Formula & Symmetry & Case & Theory & Remark & Result \\
\hline
tetragonal Ba3 Mg2 Zn1 & P4/mmm & neutral Ba-on-Mg antisite defect, 24-atom cell, chemical potentials of the pure elements & DFT (r2SCAN) & - & defect formation energy 0.46 eV \\
hexagonal Ir3 Ru1 & P63/mmc & (10-11) slab, 9.6 Å thick layer & hybrid DFT (HSE06) & doubtful: it includes the strain energy of another functional's geometry & surface energy 3.07 J/m² \\
orthorhombic Cu1 Ir2 Sc3 & Cmmm & (100) slab, 9.1 Å thick layer & DFT (r2SCAN) & - & density of states within about 0.2 eV of the Fermi level 0.546 states/eV per atom \\
orthorhombic C1 Hf2 N1 & Pmm2 & N-site S (site 3 of 4), site fraction 1/8 & DFT (r2SCAN) & - & density of states within about 0.4 eV of the Fermi level 0.203 states/eV per atom \\
Pt8Ag & P-31m & (0001) surface, 20.4 Å film & DFT (PBEsol) & - & work function 5.76 eV \\
tetragonal Al2 Cu1 La1 Ni1 & P4/nmm & (100) slab, 4.2 Å thick layer & DFT (r2SCAN) & - & work function 2.85 eV \\
tetragonal Pd1 Pt4 Zn5 & P4/mmm & (101) slab, 11.2 Å thick layer & DFT (PBEsol) & - & density of states within about 0.2 eV of the Fermi level 0.293 states/eV per atom \\
monoclinic Ba6 S1 Se5 & C2/m & - & HISS & - & calculated widest gap near the Fermi level 3.200 eV; calculated gap between filled and empty levels 3.200 eV \\
monoclinic Ag1 Pt4 & C2/m & (100) slab, 12.2 Å thick layer & DFT (PBEsol) & - & density of states within about 0.2 eV of the Fermi level 1.574 states/eV per atom \\
monoclinic Al1 B3 N2 P2 & Cm & - & DFT (LDA) & doubtful: it includes the strain energy of another functional's geometry & energy of formation -0.41 eV per atom \\
monoclinic In3 S2 Se2 & C2/m & (110) slab, 3.7 Å thick layer & r2SCAN+rVV10 & - & density of states within about 0.2 eV of the Fermi level 0.653 states/eV per atom \\
copper cobaltite spinel & - & - & DFT (r2SCAN) & - & density of states within about 0.4 eV of the Fermi level 0.550 states/eV per atom; spin polarisation near the Fermi level -61.60 %; largest spin moment on one atom 0.442 μB \\
cubic Bi1 Cs1 Na2 & Fm-3m & (110) slab, 8.6 Å thick layer & hybrid DFT (HSE06) & doubtful: it includes the strain energy of another functional's geometry & surface energy 0.27 J/m² \\
cubic Bi3 Pu4 Sb1 & Pm-3m & - & DFT (LDA) & - & volume 29.8 Å³ per atom \\
hexagonal Sb4 Zr5 & P63/mcm & Sb-site P (8-fold site), site fraction 1/16 & DFT (r2SCAN) & - & substitution energy -1.85 eV \\
CuAgB2S4 & I-4 & - & DFT (LDA) & - & energy of mixing from CuBS2 and AgBS2 in the I-42d structure 26.92 meV/atom \\
tetragonal Al2 Au7 Mg1 & I4/mmm & (110) slab, 6.4 Å thick layer & DFT (PBEsol) & - & surface energy 1.08 J/m² \\
tetragonal sodium tetraiodoaluminate & I-4 & (100) slab, 17.8 Å thick layer & HISS+SOC & - & ionization potential 7.37 eV \\
Cu8P & I4/mmm & (100) surface, 3.8 Å film & hybrid DFT (HSE06) & - & density of states within about 0.2 eV of the Fermi level 0.361 states/eV per atom \\
tetragonal Cu1 Mg1 P1 & P4/nmm & (001) slab, 18.3 Å thick layer & PET-MAD-S 1.6 (machine-learned potential) & - & surface energy 0.89 J/m² \\
monoclinic Br3 Hg1 Rb1 & C2/m & (001) slab, 10.2 Å thick layer & HSE12s & - & ionization potential 7.29 eV \\
orthorhombic Co1 Mo1 P1 & Pnma & - & SCAN+rVV10 & - & density of states within about 0.4 eV of the Fermi level 0.598 states/eV per atom \\
HfTa2NbN4 & P3m1 & (11-20) surface, 7.5 Å film & DFT (PBEsol) & - & work function 4.13 eV \\
CaV2O5 & Cmcm & - & r2SCAN+D3(BJ) & - & hole mass (harmonic mean over directions) 5.635 m_e; largest spin moment on one atom 0.775 μB \\
cubic Pd13 Te3 & Fd-3m & Te-site Br (site 2 of 2), site fraction 1/6 & hybrid DFT (HSE06) & - & density of states within about 0.4 eV of the Fermi level 0.416 states/eV per atom \\
tetragonal Ba1 Pd2 Sb1 Sn1 & P4/nmm & (100) slab, 4.7 Å thick layer & MS-PBEl & doubtful: it includes the strain energy of another functional's geometry & surface energy 0.67 J/m² \\
scheelite-type BaMoO4 & I41/a & Mg substituting for Mo, 1 in 4 & PBEsol+SOC & doubtful & largest orbital moment on one atom, in size 0.003 μB \\
ZrRuCoAl & Imm2 & - & DFT (r2SCAN) & - & bulk modulus 193 GPa \\
monoclinic Co2 Fe6 Ni3 Pd1 & P2/m & - & DFT (PBEsol) & - & lattice constant a 5.017 Å; lattice constant b 3.563 Å; lattice constant c 7.894 Å \\
monoclinic Ag3 In5 Sn1 & Cm & neutral missing Ag atom (next to 2 Ag, 6 In and 2 Sn), 27-atom cell, chemical potentials of the pure elements & MACE-MPA-0 (machine-learned potential) & - & defect formation energy 0.12 eV \\
tetragonal Cu1 In4 & P4/nbm & (001) slab, 17.3 Å thick layer & DFT (PBEsol) & - & mean distance to the nearest neighbour 2.725 Å; distance between the film's outermost nuclei 14.33 Å; shortest distance between two atoms 2.707 Å \\
Ta2IrAl3 & P63/mmc & neutral Ir vacancy, 36-atom cell, from the pure elements & PET-OMAD-S (machine-learned potential) & - & defect formation energy 3.22 eV \\